Ir(CH₂CHCH₂)₃* + H* → Ir(CH₂CHCH₂)₂* + CH₃CHCH₂* on the Si-terminated IrSi(011) surface (b < a < c) | harmonic transition-state theory on RPBE//rev-vdW-DF2 (remark: DFT didn't follow the whole path) | log10 of the forward rate constant in s⁻¹ (200 °C, per site at unit coverages) 2.4 | log10 of the forward rate constant in s⁻¹ (300 °C, per site at unit coverages) 4.4 | log10 of the forward rate constant in s⁻¹ (400 °C, per site at unit coverages) 5.7 | log10 of the backward rate constant in s⁻¹ (300 °C, per site at unit coverages) -5.4
substitutional Sn on an Ga site with added F near the amorphous Al₂O₃/amorphous InGaZnO₄ interface, 2.5 Å from interface 1 on the amorphous InGaZnO₄ side | HISS (remark: one site in one model; shallow levels aren't counted; includes a wider rearrangement of the stack) | stable charge across the gap of amorphous InGaZnO4 0.00 e
AlN(10-10), with one OH on each top Al and one H on each top N, after adsorbing 1.1 HCl per nm², 0.93 nm² cell | r²SCAN+rVV10 (remark: from a provisional projection; the starting surface has a lower form) | mean Cl-Al ICOHP (added Cl bonded to 1 Al) -6.79 eV | mean Cl-Al bond order ICOBI (added Cl bonded to 1 Al) 0.77
Si-terminated Mo₃Si(110) with one Mo atom 0.6 Å below the surface replaced by Cu | BEEF-vdW on rescaled rev-vdW-DF2 geometries (remark: the same calculation in rev-vdW-DF2 missed its lab check on pure metals) | substitution energy (Cu taken from solid Cu, Mo returned to solid Mo) 0.83 eV | segregation energy (from the like site 4.1 Å deep, negative if this site is favored) -0.92 eV